Calculated properties

crystal  space group  method  lowest optical phonon at the zone centre (negative if imaginary) [cm⁻¹]
SnCuHg2  Fm-3m  PBE  -53.13